First-principles data

CoB(210) [Pnma] with a ZrAl<sub>3</sub>(001) [I4/mmm] overlayer
functional: r2SCAN+rVV10
work of separation (WoS): 4.18 J m⁻²
d<sub>min</sub> (film–substrate): 2.19 Å
contact potential across the interface: -1.14 eV

ZnF<sub>2</sub>(100) [P4<sub>2</sub>/mnm] with a NdZn(110) [Pm-3m] overlayer
functional: r2SCAN+rVV10
remark: this method failed a lab check: work of separation
work of separation (WoS): 1.73 J m⁻²

W(110) [Im-3m] with a La<sub>2</sub>Hf<sub>2</sub>O<sub>7</sub>(110) [Fd-3m] overlayer
functional: r2SCAN+rVV10
remark: this method missed its lab check
bulk static ε<sub>zz</sub> of the film material (z along the film normal): 24.9
optical permittivity ε<sub>opt</sub> of the film material (bulk crystal, along the film normal): 4.33

Ni(110) [Fm-3m] with a SrZrO<sub>3</sub>(001) [Pnma] overlayer
functional: r2SCAN+rVV10
remark: an idealized interface; this method failed its lab check
inverse interface capacitance 1/C<sub>i</sub> (ions frozen): -1.4 m²/F
clamped-ion EOT penalty: -0.5 Å